{"formula": "(NO2)BiF6", "sg": "Cmmm", "xc": "HSE06", "calculated least direct gap [eV]": 5.15, "calculated band gap with spin-orbit coupling [eV]": 5.11, "calculated least direct gap with spin-orbit coupling [eV]": 5.18}
{"formula": "Ca3As2", "sg": "No. 164", "xc": "HSE06", "calculated least direct gap [eV]": 2.09, "calculated band gap with spin-orbit coupling [eV]": 1.79}
{"formula": "GeVI4", "sg": "C2/m", "xc": "r2SCAN+U+rVV10", "calculated least direct gap [eV]": 2.11, "calculated band gap with spin-orbit coupling [eV]": 2.05}
{"formula": "C24H18BrCo2KO8", "sg": "P-1", "xc": "HSE06", "calculated least direct gap [eV]": 3.23, "calculated band gap with spin-orbit coupling [eV]": 3.11, "calculated least direct gap with spin-orbit coupling [eV]": 3.11}
{"formula": "Ba2TaO3N", "sg": "No. 71", "xc": "HSE06", "calculated least direct gap [eV]": 1.89, "calculated band gap with spin-orbit coupling [eV]": 1.87, "calculated least direct gap with spin-orbit coupling [eV]": 1.87}
{"formula": "LuSeI", "sg": "No. 59", "xc": "HSE06", "calculated least direct gap [eV]": 2.97, "calculated band gap with spin-orbit coupling [eV]": 2.73, "calculated least direct gap with spin-orbit coupling [eV]": 2.73}
{"formula": "LaMnSe3", "sg": "No. 14", "xc": "HSE06", "calculated least direct gap [eV]": 0.45}
{"formula": "Sr2CdO2Cl2", "sg": "No. 12", "xc": "HSE06", "calculated least direct gap [eV]": 5.04, "calculated band gap with spin-orbit coupling [eV]": 4.74}
{"formula": "Ba6BiSb2At3", "sg": "No. 12", "xc": "r2SCAN+rVV10", "calculated least direct gap [eV]": 1.15, "calculated band gap with spin-orbit coupling [eV]": 0.79, "calculated least direct gap with spin-orbit coupling [eV]": 0.84}
{"formula": "C15H12ClNO5", "sg": "P-1", "xc": "HSE06", "calculated least direct gap [eV]": 3.35, "calculated band gap with spin-orbit coupling [eV]": 3.35}
{"formula": "Lu3O4Br", "sg": "Cmcm", "xc": "HSE06", "calculated least direct gap [eV]": 5.72, "calculated band gap with spin-orbit coupling [eV]": 5.62}
{"formula": "Cu2OCl2", "sg": "Fddd", "xc": "r2SCAN+U", "calculated least direct gap [eV]": 1.63}
{"formula": "BaSc2F8", "sg": "C2/m", "xc": "HSE06", "calculated least direct gap [eV]": 8.06, "calculated band gap with spin-orbit coupling [eV]": 8.03}
{"formula": "K5AmO5", "sg": "C2/m", "xc": "HSE06", "calculated least direct gap [eV]": 2.64}
{"formula": "Ca2PbUO6", "sg": "R3", "xc": "r2SCAN", "calculated least direct gap [eV]": 1.77, "calculated band gap with spin-orbit coupling [eV]": 1.57}
{"formula": "C24H26O6S2", "sg": "No. 2", "xc": "HSE06", "calculated least direct gap [eV]": 3.78, "calculated band gap with spin-orbit coupling [eV]": 3.69}
{"formula": "C22H14O3", "sg": "P-1", "xc": "r2SCAN+rVV10", "calculated least direct gap [eV]": 3.00}
{"formula": "Mg3ZnO4", "sg": "No. 221", "xc": "HSE06", "calculated least direct gap [eV]": 5.29, "calculated band gap with spin-orbit coupling [eV]": 4.21}
{"formula": "Mg3Co2O7", "sg": "Cmc21", "xc": "HSE06", "calculated least direct gap [eV]": 1.67}
{"formula": "Cs6OBr4", "sg": "No. 167", "xc": "r2SCAN+rVV10", "calculated least direct gap [eV]": 2.31}
{"formula": "Pm6CrSi2S14", "sg": "No. 1", "xc": "HSE06", "remark": "4f levels left out", "calculated least direct gap [eV]": 1.61}
{"formula": "K2InPuO6", "sg": "No. 225", "xc": "HSE06", "calculated least direct gap [eV]": 2.77}
{"formula": "Ba2PbThO6", "sg": "No. 14", "xc": "HSE06", "calculated least direct gap [eV]": 4.28, "calculated band gap with spin-orbit coupling [eV]": 3.35, "calculated least direct gap with spin-orbit coupling [eV]": 4.20}
{"formula": "C13H17ClN2O3S", "sg": "No. 2", "xc": "HSE06", "calculated least direct gap [eV]": 3.15, "calculated band gap with spin-orbit coupling [eV]": 3.11}
{"formula": "CsNbSBr4", "sg": "C2", "xc": "r2SCAN+rVV10", "calculated least direct gap [eV]": 2.05}
{"formula": "Rb3LuCl6", "sg": "No. 148", "xc": "r2SCAN+rVV10", "calculated least direct gap [eV]": 5.71}
{"formula": "C16H16N2O4Se", "sg": "No. 15", "xc": "HSE06", "calculated least direct gap [eV]": 2.76, "calculated band gap with spin-orbit coupling [eV]": 2.76}
{"formula": "KPu2Br5", "sg": "No. 71", "xc": "HSE06", "calculated least direct gap [eV]": 0.75}
{"formula": "Tl5Br2F3", "sg": "No. 12", "xc": "r2SCAN+rVV10", "calculated least direct gap [eV]": 2.71, "calculated band gap with spin-orbit coupling [eV]": 2.43}
{"formula": "CdRuTeO6", "sg": "No. 163", "xc": "HSE06", "calculated least direct gap [eV]": 1.88}
{"formula": "C6H12N6O10Zn", "sg": "No. 2", "xc": "HSE06", "calculated least direct gap [eV]": 4.11, "calculated band gap with spin-orbit coupling [eV]": 4.08}
{"formula": "Mg3NpO6", "sg": "R-3", "xc": "r2SCAN+U", "calculated least direct gap [eV]": 3.07, "calculated band gap with spin-orbit coupling [eV]": 2.55}